Task: estimate the DFT (PBE) result for Sn$_3$GeSi$_8$ (P1) (remark: doubtful: it includes the strain energy of another functional's geometry).
Answer: formation energy referenced to the C2/m phases of GeSi$_2$ and SnSi$_2$ 8.324 meV per atom